Computed values

r2SCAN meta-GGA gives LaCuAl3 (I-4m2, no. 119) a states at the Fermi level per eV per atom of its element (La 5d) of 0.56, a states at the Fermi level per eV per atom of its element (La 4f) of 0.054, a states at the Fermi level per eV per atom of its element (Cu 3d) of 0.076 and a states at the Fermi level per eV per atom of its element (Al 3p) of 0.20.